r2SCAN gives Y2Co2Ga [P4/mbm, tetragonal] (remark: doubtful: it relaxed to a cell whose proportions differ from the given one's by over 8%) a bulk modulus of 71 GPa.
PET-OMat-S (machine-learned potential) gives ordered Ga0.25Al0.75Sb0.5As0.5 [Amm2, orthorhombic] a bulk modulus of 56 GPa.
HSE06 predicts that Mg2Zr2Zn [I4/mmm, tetragonal] has a bulk modulus of 69 GPa.
r2SCAN predicts that ordered Sr0.5Ca0.5Y2O4 [Amm2, orthorhombic] has a bulk modulus of 129 GPa.
PBEsol predicts that Zr2FeSi2 [C2/m, monoclinic] has a bulk modulus of 169 GPa.
MACE-MPA-0 (machine-learned potential) gives Hg4Ag2Pd3 [Fmm2] a bulk modulus of 82 GPa.
PET-OMAD-S (machine-learned potential) predicts that ordered SrZn2Sn0.25Ge0.25Si1.5 [I-42m, tetragonal] has a bulk modulus of 66 GPa.
PBEsol gives Nb3W3Mo2 [Immm, orthorhombic] a bulk modulus of 260 GPa.
MACE-MPA-0+D3(BJ) (machine-learned potential) gives Ca6Si2SO [C2/m, monoclinic] a bulk modulus of 52 GPa.
PBEsol predicts that Sc2TaBC [C2, monoclinic] has a bulk modulus of 126 GPa.
MACE-MPA-0 (machine-learned potential) predicts that Pt2Ag5 [C2/m] has a bulk modulus of 112 GPa.
PET-OMAD-S (machine-learned potential) predicts that SrMgLaIn [F-43m, cubic] has a bulk modulus of 35 GPa.
MACE-MPA-0 (machine-learned potential) gives IrCo2Ga [F-43m, cubic] a bulk modulus of 209 GPa.
MACE-MPA-0 (machine-learned potential) predicts that Fe2Pd6Au [Fmmm, orthorhombic] has a bulk modulus of 157 GPa.
PBEsol gives TaVN [P3m1, trigonal] a bulk modulus of 266 GPa.
PET-OMat-S (machine-learned potential) gives CaY5Se6 [C2/m, monoclinic] a bulk modulus of 70 GPa.
PET-OMat-S (machine-learned potential) gives NbW2Mo [Immm, orthorhombic] a bulk modulus of 255 GPa.
PET-OMat-S (machine-learned potential) gives WNiRu3 [Cm, monoclinic] a bulk modulus of 270 GPa.
HSE06 gives LaNiN [P42/mmc, tetragonal] a bulk modulus of 130 GPa.
PBEsol predicts that LaPd5Ag2 [I4/mmm, tetragonal] has a bulk modulus of 140 GPa.
SOGGA predicts that Hg6TeSSe4 [Cm] has a bulk modulus of 52 GPa.
PET-OMat-S (machine-learned potential) predicts that Sr4Mg5La [P4/mmm, tetragonal] has a bulk modulus of 21 GPa.
HSE06 predicts that AuCuIn4 [P4/mmm, tetragonal] has a bulk modulus of 65 GPa.
PBEsol gives Ba3La3As2PSe3 [Cm, monoclinic] a bulk modulus of 53 GPa.
PBEsol predicts that HfNbAu [P4/nmm, tetragonal] has a bulk modulus of 167 GPa.
PBEsol predicts that Hf6VSb2 [P-62m, hexagonal] has a bulk modulus of 122 GPa.
PBEsol gives YRhPdIn [F-43m, cubic] a bulk modulus of 131 GPa.
PBEsol gives RuNi2Cu2 [R-3m, rhombohedral] a bulk modulus of 219 GPa.
r2SCAN predicts that CsY2Br7 [Cmmm] has a bulk modulus of 28 GPa.
PET-OMat-S (machine-learned potential) predicts that Rb3K2CuAsP [R3m, rhombohedral] has a bulk modulus of 17 GPa.
PBEsol predicts that VMo4GeSi2 [I4/mcm, tetragonal] has a bulk modulus of 240 GPa.
LDA gives Y2PdGa [Fm-3m, cubic] a bulk modulus of 93 GPa.